First-principles data

## diamond cubic Si (Fd-3m), interstitial Mn, charge +1, spin 2, about C3v symmetry, nucleus: Si with 4 Si at 2.35 to 2.43 Å and 1 Mn at 2.78 Å, 2.78 Å from the atom with the most spin, mean of 3 alike
DFT-HSE06 results
remark: the isotropic part lacks core polarization
isotropic ²⁹Si hyperfine coupling a: -2.67 MHz
axial ²⁹Si hyperfine coupling b (A∥ = a + 2b): -0.48 MHz